- P-for-Si substitution at the (103)[010] symmetric tilt grain boundary in WSi₂ with the C11b structure, areal solute density 1/1.00 nm⁻²: r2SCAN meta-GGA (remark: not checked against measurements) segregation energy from a substitutional site in bulk WSi2 (negative if bound) (most stable site) -0.13 eV